First-principles data

rev-vdW-DF2 gives SnS2 (space group R-3m) (+1.6% biaxial strain in the (0001) plane, other dimensions held) a total energy per atom referenced to zero strain of 5.362 meV/atom and a mean in-plane stress σ∥ (positive = tensile) of 2.225 GPa. PBEsol predicts that ordered Mg0.25Cd0.25Zn0.5S (space group #160) (-3.6% uniaxial deformation along [11-20]) has a total energy per atom referenced to zero strain of 6.105 meV/atom and a uniaxial normal stress (compression negative) of -2.568 GPa. BEEF-vdW predicts that BaCF (space group #12) ((001)-plane biaxial strain: +2.4%, cell clamped out of plane) has a total energy per atom referenced to zero strain of 6.574 meV/atom and a mean in-plane stress σ∥ (positive = tensile) of 2.042 GPa. PBEsol gives Mg2Cd3Se5 (space group I-4m2) (+0.5% biaxial strain in the (001) plane) a total energy per atom referenced to zero strain of 0.177 meV/atom and a mean in-plane stress σ∥ (positive = tensile) of 0.206 GPa. r2SCAN predicts that NaLa2TaO6 (space group P21/c) (+3% uniaxial strain along [100], other dimensions held) has a total energy per atom referenced to zero strain of 7.708 meV/atom and a uniaxial normal stress (compression negative) of 5.813 GPa. PBEsol predicts that the gallium aluminum nitride GaAl2N3 (space group #129) ((110)-plane biaxial strain: +2.4%) has a total energy per atom referenced to zero strain of 12.04 meV/atom and a mean in-plane stress σ∥ (positive = tensile) of 8.882 GPa. r²SCAN+SOC predicts that the barium platinum oxide Ba3PtO4 (space group #139) ((001)-plane biaxial strain: +0.5%) has a total energy per atom referenced to zero strain of 0.867 meV/atom and a mean in-plane stress σ∥ (positive = tensile) of 1.510 GPa. r2SCAN predicts that the tantalum iridium silicide TaIrSi (space group #216) ([111] axis strained by -4.5%, remaining dimensions unchanged) has a total energy per atom referenced to zero strain of 45.76 meV/atom and a uniaxial normal stress (compression negative) of -19.48 GPa. vdW-DF-C09 predicts that ordered Al0.5Ga0.5N (space group #160) ((0001)-plane biaxial strain: +1.6%) has a total energy per atom referenced to zero strain of 7.513 meV/atom and a mean in-plane stress σ∥ (positive = tensile) of 6.622 GPa. r²SCAN+D3(BJ)-ATM predicts that SrCO3 (space group #160) (+1% uniaxial deformation along [1-100]) has a total energy per atom referenced to zero strain of 0.498 meV/atom and a uniaxial normal stress (compression negative) of 1.264 GPa. PET-OMAD-S (machine-learned potential) predicts that Ge3Si (space group P-4m2) (+3% uniaxial strain along [001], other dimensions held) has a total energy per atom referenced to zero strain of 6.506 meV/atom and a uniaxial normal stress (compression negative) of 3.164 GPa. PBEsol predicts that VFeSb (space group F-43m) (+0.5% uniaxial strain along [001]) has a total energy per atom referenced to zero strain of 0.289 meV/atom and a uniaxial normal stress (compression negative) of 1.232 GPa. r2SCAN gives corundum-type In2S3 ((11-20)-plane biaxial strain: -3%) a total energy per atom referenced to zero strain of 15.67 meV/atom and a mean in-plane stress σ∥ (positive = tensile) of -3.869 GPa. r2SCAN predicts that BAl2N3 (space group Cc) (+1% biaxial strain in the (100) plane) has a total energy per atom referenced to zero strain of 3.208 meV/atom and a mean in-plane stress σ∥ (positive = tensile) of 5.735 GPa. r²SCAN-L gives ordered In0.25Al0.75P0.5As0.5 (space group #160) ((0001)-plane biaxial strain: -1%) a total energy per atom referenced to zero strain of 2.744 meV/atom and a mean in-plane stress σ∥ (positive = tensile) of -1.727 GPa. r2SCAN predicts that InB4NAs4 (space group #160) ((10-10)-plane biaxial strain: +2.4%) has a total energy per atom referenced to zero strain of 16.03 meV/atom and a mean in-plane stress σ∥ (positive = tensile) of 7.190 GPa. r2SCAN predicts that the strontium hafnium vanadium oxide SrHfV2O8 (space group #12) ([001] axis strained by +1.5%, remaining dimensions unchanged) has a total energy per atom referenced to zero strain of 1.143 meV/atom and a uniaxial normal stress (compression negative) of 1.572 GPa. r²SCANh gives ordered Sn0.6Si0.3Ge0.1 (space group #160) (+1% uniaxial deformation along [11-20]) a total energy per atom referenced to zero strain of 1.032 meV/atom and a uniaxial normal stress (compression negative) of 1.115 GPa. LDA predicts that ordered Mg0.25Cd0.25Zn0.5O (space group #119) ((001)-plane biaxial strain: +3%) has a total energy per atom referenced to zero strain of 15.49 meV/atom and a mean in-plane stress σ∥ (positive = tensile) of 7.553 GPa. MACE-MPA-0 (machine-learned potential) predicts that A15 V3Au ((001)-plane biaxial strain: +1.2%) has a total energy per atom referenced to zero strain of 2.149 meV/atom and a mean in-plane stress σ∥ (positive = tensile) of 2.147 GPa. PET-OMAD-S (machine-learned potential) predicts that wurtzite InN ((10-10)-plane biaxial strain: -1.5%) has a total energy per atom referenced to zero strain of 4.551 meV/atom and a mean in-plane stress σ∥ (positive = tensile) of -3.136 GPa. PET-OMat-S+D3(BJ) (machine-learned potential) predicts that ordered Rb0.5K2.5P (space group #156) ((0001)-plane biaxial strain: -1.5%) has a total energy per atom referenced to zero strain of 1.980 meV/atom and a mean in-plane stress σ∥ (positive = tensile) of -0.636 GPa. PBEsol gives ordered Cs0.25K0.25Rb0.5MgP (space group #107) ((100)-plane biaxial strain: -1%) a total energy per atom referenced to zero strain of 1.082 meV/atom and a mean in-plane stress σ∥ (positive = tensile) of -0.676 GPa. SevenNet-0 (machine-learned potential) gives Tl2HgSiSe4 (space group #121) (under +3.6% shear between [110] and [001]) a total energy per atom referenced to zero strain of 0.132 meV/atom and a shearing stress of 0.080 GPa.